Calculated properties

## FeSi-type RuSi (P213), As on Si's site
DD-RSH-CAM results
As–Ru nearest-neighbour bond length for charge 0: 2.39 Å
displacement of As from the lattice site in charge state 0: 0.01 Å